DFT results

## orthorhombic stannous selenide (Pnma), r2SCAN+rVV10 optimized structure
GLLB-SC results
calculated minimum direct energy gap: 1.39 eV
measured: smallest direct gap 1.3 eV (bulk)